DFT results

At the r2SCAN level, SrPt3Ge (space group Cmcm) shows an occupation n_5d per Pt atom of 9.1, a centre of gravity of the occupied Pt 5d states with respect to the Fermi energy of -3.30 eV, an occupation n_4s per Ge atom of 1.5, a centre of gravity of the occupied Ge 4s states with respect to the Fermi energy of -9.66 eV, an occupation n_4p per Ge atom of 2.9 and a centre of gravity of the occupied Ge 4p states with respect to the Fermi energy of -4.32 eV.
According to r2SCAN, NiCu5 (space group No. 38) has an occupation n_3d per Ni atom of 9.0, a centre of gravity of the occupied Ni 3d states with respect to the Fermi energy of -1.41 eV, an occupation n_3d per Cu atom of 9.8 and a centre of gravity of the occupied Cu 3d states with respect to the Fermi energy of -3.00 eV.
At the r2SCAN level, HfPd4Pt3 (space group Immm) shows an occupation n_5d per Hf atom of 2.8, a centre of gravity of the occupied Hf 5d states with respect to the Fermi energy of -3.69 eV, an occupation n_4d per Pd atom of 9.3, a centre of gravity of the occupied Pd 4d states with respect to the Fermi energy of -2.66 eV, an occupation n_5d per Pt atom of 8.9 and a centre of gravity of the occupied Pt 5d states with respect to the Fermi energy of -3.37 eV.
At the r²SCAN+rVV10 level, TlAsBr4 (space group No. 15) shows an occupation n_6s per Tl atom of 2.0, an occupied Tl 6s band center relative to the valence band maximum of -3.69 eV, an occupation n_6p per Tl atom of 0.8, an occupation n_4s per As atom of 1.9, an occupied As 4s band center relative to the valence band maximum of -9.88 eV and an occupation n_4p per As atom of 2.4.
According to r2SCAN, BaInGa (space group P-6m2) has an occupation n_4s per Ga atom of 1.2, a centre of gravity of the occupied Ga 4s states with respect to the Fermi energy of -6.13 eV, an occupation n_4p per Ga atom of 2.6 and a centre of gravity of the occupied Ga 4p states with respect to the Fermi energy of -1.81 eV.
According to r2SCAN, TlLuBeF6 (space group P21/m) has an occupation n_6s per Tl atom of 1.8, an occupied Tl 6s band center relative to the valence band maximum of -1.33 eV, an occupation n_6p per Tl atom of 0.3, an occupied Tl 6p band center relative to the valence band maximum of -3.06 eV, an occupation n_5d per Lu atom of 1.0 and an occupied Lu 5d band center relative to the valence band maximum of -3.77 eV.
At the r²SCAN+U level, Ba2PbNpO6 (space group No. 12) shows an occupation n_6d per Np atom of 1.8, an occupied Np 6d band center relative to the valence band maximum of -3.60 eV, an occupation n_5f per Np atom of 3.6, an occupied Np 5f band center relative to the valence band maximum of -1.85 eV, an occupation n_2p per O atom of 4.8 and an occupied O 2p band center relative to the valence band maximum of -2.51 eV.
According to r²SCAN+rVV10, Cs4K2BiP (space group P-6m2) has an occupation n_6p per Bi atom of 4.8, an occupied Bi 6p band center relative to the valence band maximum of -0.43 eV, an occupation n_3p per P atom of 4.7 and an occupied P 3p band center relative to the valence band maximum of -0.33 eV.
According to r²SCAN+rVV10, KNaLiI3 (space group No. 11) has an occupation n_3p per K atom of 6.0, an occupied K 3p band center relative to the valence band maximum of -12.69 eV, an occupation n_5p per I atom of 5.7 and an occupied I 5p band center relative to the valence band maximum of -1.03 eV.
According to r²SCAN+rVV10, C3H8N2O6Zn (space group No. 19) has an occupation n_2p per N atom of 3.8, an occupied N 2p band center relative to the valence band maximum of -6.55 eV, an occupation n_1s per H atom of 0.6, an occupied H 1s band center relative to the valence band maximum of -6.62 eV, an occupation n_3d per Zn atom of 10 and an occupied Zn 3d band center relative to the valence band maximum of -3.83 eV.
According to r²SCAN+rVV10, Ba4AgAu (space group No. 15) has an occupation n_5p per Ba atom of 6.0, a centre of gravity of the occupied Ba 5p states with respect to the Fermi energy of -14.60 eV, an occupation n_4d per Ag atom of 9.9, a centre of gravity of the occupied Ag 4d states with respect to the Fermi energy of -5.25 eV, an occupation n_5d per Au atom of 9.8 and a centre of gravity of the occupied Au 5d states with respect to the Fermi energy of -4.93 eV.
At the r²SCAN+rVV10 level, Sn2S3 (space group P21/m) shows an occupation n_5s per Sn atom of 1.5, an occupied Sn 5s band center relative to the valence band maximum of -6.58 eV, an occupation n_5p per Sn atom of 1.8, an occupation n_3p per S atom of 4.6 and an occupied S 3p band center relative to the valence band maximum of -3.01 eV.
According to r2SCAN, Ca2AgSi2 (space group C2/m) has an occupation n_4d per Ag atom of 9.8, a centre of gravity of the occupied Ag 4d states with respect to the Fermi energy of -5.30 eV, an occupation n_3p per Si atom of 3.7 and a centre of gravity of the occupied Si 3p states with respect to the Fermi energy of -2.29 eV.
At the r2SCAN level, Yb2PtGe6 (space group No. 38) shows an occupation n_4s per Ge atom of 1.3, a centre of gravity of the occupied Ge 4s states with respect to the Fermi energy of -8.55 eV, an occupation n_4p per Ge atom of 2.6 and a centre of gravity of the occupied Ge 4p states with respect to the Fermi energy of -3.32 eV.
At the r²SCAN+rVV10 level, MgAuBi (space group No. 216) shows an occupation n_5d per Au atom of 9.6, a centre of gravity of the occupied Au 5d states with respect to the Fermi energy of -5.73 eV, an occupation n_6s per Bi atom of 1.9, a centre of gravity of the occupied Bi 6s states with respect to the Fermi energy of -11.73 eV, an occupation n_6p per Bi atom of 4.1 and a centre of gravity of the occupied Bi 6p states with respect to the Fermi energy of -3.67 eV.
According to r2SCAN, SrFeAl4 (space group No. 51) has an occupation n_3d per Fe atom of 7.0, a centre of gravity of the occupied Fe 3d states with respect to the Fermi energy of -2.07 eV, an occupation n_3p per Al atom of 2.3 and a centre of gravity of the occupied Al 3p states with respect to the Fermi energy of -3.03 eV.